1. Mo3Cu [P2/m]: EAM (force field) shear modulus (Hill average) 92.21 GPa, Young's modulus (Hill average) 235.5 GPa, Poisson's ratio (Hill average) 0.277, longitudinal speed of sound in a polycrystal 5.588 km/s, transverse speed of sound in a polycrystal 3.104 km/s, elastic Debye temperature 415.1 K